Simulation summary

Crystal & Symmetry & Theory & Remark & Lowest optical phonon frequency at Γ (imaginary shown as negative) [cm^-1] \\
\hline
Ba2S6SnW & Pmn21 & SevenNet-l3i5 (machine-learned potential) & doubtful: it relaxed to a cell whose proportions differ from the given one's by over 8% & 24.09 \\